First-principles data

Q: What does r²SCAN+rVV10 give for one N2 molecule in amorphous SiO2 of ordinary density, built by bond switching (remark: the glass is a bond-switching model)?
A: The energy of solution at the energetically preferred site (w.r.t. the free gas, negative means bound, median of 5 model cells) is -0.29 eV and the incorporation energy with zero-point correction at the most stable site (from the free gas, negative if exothermic, median over 5 cells) is -0.26 eV.